Calculated properties

Compound  Case  Functional  Remark  Thermodynamically stable charge state with EF at the 4H-SiC valence band maximum [e]  Stable charge state for EF at the 4H-SiC conduction band minimum [e]
C dangling bond (backed by three Si) near the interface of nitrided SiO2 on 4H-SiC(11-20)  depth 0.8 Å in 4H-SiC, interface 2  TASK  one site in one model; shallow levels aren't counted  0.00  -1